Computed values

Compound, Space group, Case, Functional, Remark, Surface energy σ [J m-2]
wurtzite ZnO, P63mc, "(10-10) surface, 11.2 Å film", DFT-PBE, doubtful: it includes the strain energy of another functional's geometry, 0.91